Calculated properties

formula & space group & functional & result \\
\hline
intermetallic Y$_{2}$Zn$_{5}$Ga$_{3}$ & #115 & r2SCAN & unscreened plasma energy of free electrons 5.22 eV; least unscreened plasma energy over polarisations 5.05 eV; lowest plasmon 13.65 eV; plasmonic quality −ε1/ε2 at 633 nm 0.10; sunlight absorbed by an opaque piece 39 %; daylight through a 10 nm film 20 % \\
Mg$_{4}$IrPtGe$_{2}$ (magnesium iridium platinum germanide) & #187 & r2SCAN & unscreened plasma energy of free electrons 4.42 eV; least unscreened plasma energy over polarisations 0.65 eV; lowest plasmon 16.80 eV; sunlight absorbed by an opaque piece 49 %; daylight through a 10 nm film 30 %; width of hyperbolic range 0.30 eV \\
intermetallic CaCu$_{6}$Ga$_{12}$ & #166 & r2SCAN & unscreened plasma energy of free electrons 4.89 eV; least unscreened plasma energy over polarisations 4.03 eV; lowest plasmon 14.06 eV; plasmonic quality −ε1/ε2 at 633 nm 1.0; sunlight absorbed by an opaque piece 21 %; daylight through a 10 nm film 13 % \\
intermetallic Nb$_{6}$RuIr$_{5}$ & #12 & r2SCAN & unscreened plasma energy of free electrons 7.01 eV; least unscreened plasma energy over polarisations 6.87 eV; lowest plasmon 13.11 eV; sunlight absorbed by an opaque piece 35 %; daylight through a 10 nm film 12 %; width of hyperbolic range 0.00 eV \\